compound	system	functional	average chromium–carbon bond length [Å]	shortest intermolecular C···H distance [Å]	shortest nonbonded H...H distance between molecules [Å]	shortest intermolecular Si···H distance [Å]
solid Cr(CH2SiMe3)4 (CH2SiMe3 has SMILES C[Si](C)(C)[CH2-])	molecular crystal, space group C2/c, 2 formula units per primitive cell, an ordered model of a disordered crystal	rev-vdW-DF2	1.990	2.69	2.25	3.37